Simulation summary

With EAM (force field), we obtain for the (010) surface of CoNiCu (space group Imm2) (5.4 Å film) a surface energy σ of 1.8 J m⁻².
With GGA-PBEsol, we obtain for VSiC<sub>2</sub>(11-20) surface (space group P3m1, no. 156) (slab thickness = 6.2 Å) a surface energy σ of 2.4 J m⁻².